When Zr2Ru5ZnB2 [P4/mbm] is calculated with r²SCAN, the L* value is 74, the CIE a* is 3, the CIELAB b* is -4 and the chroma (C*_ab) is 5.

When Al3 Y4 Zn1 [P4/mmm] is calculated with r²SCAN, the L* value is 82, the CIE a* is 2, the CIELAB b* is 2 and the chroma (C*_ab) is 2.